DFT results

TiWN (Cm), (001) in-plane biaxial strain of -1.5% by GGA-PBEsol => computed bandgap 0.00 eV
La2Co3Ge3Si2 (Ibam) by GGA-PBE => lattice constant a 9.775 Å, lattice constant b 11.88 Å, lattice parameter c 5.870 Å
CaCdAsI (Pmm2), P = 1 GPa by GLLB-SC (remark: doubtful) => m_h* (harmonic average over directions) 1.848 m_0
Ba2ZrTiO6 (P4/mmm), at 8 GPa by GGA-PBEsol => lattice constant a 5.670 Å, lattice parameter c 4.043 Å, ρ 6.512 g/cc, average nearest-neighbor distance ⟨d_NN⟩ 2.143 Å, shortest Ba–neighbor distance in the first coordination shell 2.835 Å, longest Ba bond length in the first coordination shell 2.848 Å